First-principles data

We ran r²SCAN on Mo6Fe3NiN2 (P21, no. 4) and found that its ρλ along the worst axis is 41.7 ×10⁻¹⁶ Ω m² and its transport spin polarisation is 25 %.
When Ba2Pt2In (Immm) is calculated with r²SCAN, the ρλ along the worst axis is 49.4 ×10⁻¹⁶ Ω m² and the transport spin polarisation is -13 %.
When Y6Ni2N (P21/c, no. 14) is calculated with r²SCAN, the ρλ along the worst axis is 34.8 ×10⁻¹⁶ Ω m².
When CaMgPt (Pnma, no. 62) is calculated with r²SCAN, the ρλ along the worst axis is 21.0 ×10⁻¹⁶ Ω m².
When Pd8Sn2Bi (Immm, no. 71) is calculated with r²SCAN, the ρλ along the worst axis is 20.6 ×10⁻¹⁶ Ω m².
We ran r²SCAN on BiPdPtO6 (P-31c, no. 163) and found that its ρλ along the worst axis is 47.9 ×10⁻¹⁶ Ω m².
We ran r²SCAN on AuSc4SeS2 (P2/m) and found that its ρλ along the worst axis is 23.7 ×10⁻¹⁶ Ω m².
We ran r²SCAN on K2BaAcF8 (I-4m2, no. 119) and found that its ρλ along the worst axis is 105 ×10⁻¹⁶ Ω m² and its transport spin polarisation is -100 %.
We ran r²SCAN on Ti3FeRh4 (C2/m, no. 12) and found that its ρλ along the worst axis is 25.6 ×10⁻¹⁶ Ω m² and its transport spin polarisation is 30 %.
We ran r2SCAN+rVV10 on LaNiBi2 (P4/nmm, no. 129) and found that its ρλ along the worst axis is 44.9 ×10⁻¹⁶ Ω m².
We ran r²SCAN on Nd2Fe15Co2 (R-3m, no. 166) and found that its ρλ along the worst axis is 18.9 ×10⁻¹⁶ Ω m² and its transport spin polarisation is 67 %.
We ran r²SCAN on Sr3IrSn3 (C2/m) and found that its ρλ along the worst axis is 102 ×10⁻¹⁶ Ω m².